{"formula": "amorphous In-Ga-Zn oxide (In:Ga:Zn = 5:1:6)", "case": "O atom (neighbours Zn at 2.00 Å (which has 4 O), Zn at 2.03 Å (4 O), In at 2.18 Å (6 O), In at 2.40 Å (6 O)), defect-free, quenched sample 6, 1 eV broadening, energy scale calibrated to ZnO's measured peak", "xc": "r²SCAN with half a core hole", "remark": "not checked against measurements; a learned potential made the glass", "O K-edge absorption cross section at the 1st of 3 peaks [Mb]": 1.30, "absolute height of the 2nd of 3 peaks in the oxygen K-edge absorption spectrum [Mb]": 0.97, "maximum cross-section of the 3rd of 3 peaks in the O K-edge absorption spectrum [Mb]": 0.41}
{"formula": "gas-phase protolytic ligand exchange between PtCl2(CO)2 and CH3C(O)OH forming Pt(CH3C(O)O)Cl(CO)2 and HCl", "xc": "ωB97M-V//ωB97X-D3(BJ)", "remark": "this method missed its lab check on activation energies", "relative enthalpy ΔH of the singlet TS in step 1 of 2 at 298 K (separated reactants as zero) [kJ mol⁻¹]": 28.1}
{"formula": "cubic PtAl2 (platinum dialuminide)", "sg": "Fm-3m", "case": "cubic fluorite phase, [210] tensile loading, zero lateral and shear stresses", "xc": "DFT (PBEsol)", "remark": "past the first instability in r2SCAN", "tensile Cauchy stress σ at a strain of 10% [GPa]": 10.6, "tensile Cauchy stress σ at a strain of 12.5% [GPa]": 12.8, "tensile Cauchy stress σ at a strain of 15% [GPa]": 15.2, "tensile Cauchy stress σ at a strain of 17.5% [GPa]": 17.7, "tensile Cauchy stress σ at a strain of 20% [GPa]": 20.1, "tensile Cauchy stress σ at a strain of 22.5% [GPa]": 22.1}
{"formula": "Zn_4/α-cristobalite SiO2(101) with 4.9 single Si–OH groups per nm²", "case": "no chemical reaction with the support", "xc": "rev-vdW-DF2", "remark": "the same calculation in r2SCAN+rVV10 missed its lab check; the flat form isn't level", "flat-lying to heaped or upright conversion energy [eV]": -0.28}
{"formula": "O interstitial near the amorphous Al2O3/amorphous InGaZn4O7 interface", "case": "in amorphous InGaZn4O7, 5.7 Å away from interface 1, relaxed coordination 1 × Ga + 2 × Zn in charge state +1 and 3 × Ga in charge state -2", "xc": "TASK", "remark": "one site in one model; shallow levels aren't counted; includes a wider rearrangement of the stack; the defect moves or rebonds away from this site; its depth differs with its charge", "q(E_F = E_VBM), a-InGaZn4O7 [e]": 1, "stable defect charge for the Fermi level at the bottom of the conduction band of amorphous InGaZn4O7 [e]": -2}
{"formula": "amorphous Ga2O3", "case": "Ga atom (bonded to 4 O; 2.42 Å from the defect) at interstitial H (charge -1; as a hydroxyl; nearest metals Ga at 2.4 Å, Ga at 2.4 Å, Ga at 2.5 Å, Ga at 3.0 Å and Ga at 3.2 Å)", "xc": "DFT (r2SCAN)", "remark": "such values missed their lab check; a learned potential made the glass; metals trap two of the electrons", "C_Q (e²qQ/h) of ⁷¹Ga [MHz]": 19.1, "η_Q": 0.65}
{"formula": "Bi2 cluster adsorbed on clean RuO2(110)", "case": "minimum-energy configuration found, non-reacted with the surface", "xc": "DFT (PBEsol)", "remark": "the same calculation in r2SCAN+rVV10 missed its lab check; includes a change of the slab's own moment; the slab's magnetism may be an artefact", "energy gain per atom on clustering of isolated adatoms (positive if clustering is favorable) [eV]": 0.46, "energy to remove one atom from the cluster as an isolated adatom [eV]": 0.91, "mean adsorption energy per atom relative to free atoms (positive = exothermic) [eV]": 3.18}
{"formula": "one Sn atom adsorbed on clean p(2×2)-reconstructed Si(100) with asymmetric dimers", "xc": "transition-state theory on PBEsol with r²SCAN+rVV10's prefactor", "remark": "the same calculation in r2SCAN+rVV10 missed its lab check on barriers; probably depends on the cell's size; assumes that the spin changes freely along the path", "k_hop,2 per path, second-easiest direction (T = 25 °C) [s⁻¹]": 5500, "k_hop,2 per path, second-easiest direction (T = 100 °C) [s⁻¹]": 340000, "k_hop,2 per path, second-easiest direction (T = 250 °C) [s⁻¹]": 3.6e+07, "k_hop,2 per path, second-easiest direction (T = 400 °C) [s⁻¹]": 4.9e+08}
{"formula": "β-Ga2O3 (C2/m) with 8.33% Y occupancy of the Ga sublattice (N_Y = 3.2×10²¹ cm⁻³)", "case": "neutral dopants periodically arranged on sites with 6-fold oxygen coordination, undoped lattice constants from r2SCAN, SOC omitted", "xc": "DFT (r2SCAN)", "remark": "the same calculation in HSE06 missed its lab check", "calculated doping-induced band gap change between the host-like band edges [eV]": 0.328}
{"formula": "amorphous multicomponent oxide with In, Ga and Zn cations in a mole ratio of 2:1:3", "case": "14 O atoms (those within 4 Å of the defect) at an O vacancy holding one H (charge -1; as H on metal; the missing O was bonded to 3 In; nearest metals In at 2.1 Å, In at 2.6 Å, In at 2.6 Å, Ga at 2.6 Å and Ga at 3.1 Å)", "xc": "DFT (r2SCAN)", "remark": "not checked against measurements; a learned potential made the glass; the structure isn't a minimum in HSE06; it may ionize in a larger cell; metals trap two of the electrons, and in HSE06 such forms are almost never as stable as charge +1; without the cell's charged background, about 0.2 eV higher per unit of positive charge", "average initial-state O 1s core-level binding energy shift relative to the same atoms in the defect-free structure [eV]": -0.05}
{"formula": "bare monoclinic ZrO2(-111)", "case": "C atom (bonded to 2 C and F, and to Zr of the surface) of intact adsorbed hexafluorobutadiene, coverage 0.75 per nm²", "xc": "HSE06 ΔSCF on r²SCAN+rVV10 geometries", "remark": "its lab check passed, but had no case like this; at best metastable, as a reacted form is lower", "C 1s BE (vs. E_vac of the adsorbate-free surface, one-point calibration to experiment) [eV]": 291.24}
{"formula": "amorphous Ga-Zn-O with Ga:Zn = 5:1", "case": "H atom (no metal; nearest O at 2.75 and 2.83 Å; H at 0.746 Å) at an O vacancy with two H 2.3 and 2.4 Å away (charge +1; as H2; the missing O was bonded to 3 Ga; the metals nearest to the vacant site are Ga at 1.7 Å, Ga at 2.6 Å, Ga at 2.8 Å, Ga at 2.9 Å and Ga at 3.4 Å)", "xc": "DFT (r2SCAN)", "remark": "not checked against measurements; a learned potential made the glass; this form is never the stable one in HSE06", "isotropic part of the ¹H hyperfine tensor [MHz]": 3.3, "¹H A-tensor principal value (smallest by absolute value) [MHz]": 0.4, "intermediate-magnitude principal value of the ¹H hyperfine tensor [MHz]": 1.6, "largest-magnitude principal value of the ¹H hyperfine tensor [MHz]": 7.8}
{"formula": "clean iridium (111) surface", "case": "ordered monolayer of the phosphonic acid C11H25O3P (R-PO(OH)2 → RPO3H* + ½ H2, R = undecyl), coverage 4.49 molecules nm⁻², 2 per surface cell", "xc": "optB88-vdW on rev-vdW-DF2 geometries", "remark": "this kind of calculation missed its lab check; such changes were mostly too negative; noisy by about 0.05 eV", "WF shift vs. uncoated substrate [eV]": -2.08}
{"formula": "bare W(110) surface", "case": "surface W atom (bonded to 10 W, and to Cl of the adsorbate; level with the adsorbate-free surface's top heavy atom; one of 6 alike) beside reacted SOCl2 (split into S (on W), O (on W) and 2 × Cl (on W)), at a coverage of 0.88/nm²", "xc": "PBEsol ΔSCF on r²SCAN+rVV10 geometries", "remark": "its lab check passed, but had no case like this; other products may be lower", "W 4f7/2 binding energy (referenced to the Fermi level, calibrated to one measured line) [eV]": 31.24, "W 4f7/2 BE shift from the substrate signal [eV]": -0.16}
{"formula": "low-density amorphous InGaZnO4 (5.24 g/cm³)", "case": "O atom (neighbours Zn at 1.89 Å (which has 4 O), Zn at 1.99 Å (4 O), In at 2.08 Å (5 O)), defect-free quenched configuration #6, spectral broadening 1 eV, measured ZnO peak used as the energy calibration standard", "xc": "LAK with a full core hole on r²SCAN geometries", "remark": "such values missed their lab check; a learned potential made the glass", "X-ray absorption onset E_onset at the O K edge (0.25 Mb criterion) [eV]": 531.07, "absorption-weighted mean photon energy ⟨E⟩ at the O K edge from 528 to 548 eV [eV]": 538.42, "1st peak energy in O K-XANES (of 2 peaks) [eV]": 533.6, "O K-edge XAS peak position (peak 2 of 2) [eV]": 541.1}
{"formula": "Ta(NtBu)(NEt2)3 adsorbed on bare bixbyite In2O3(111)", "case": "coverage 0.56 per nm², intact", "xc": "HSE06-D3//r²SCAN+rVV10", "remark": "not checked against measurements", "E_ads (negative for stable adsorption) [eV]": -2.67}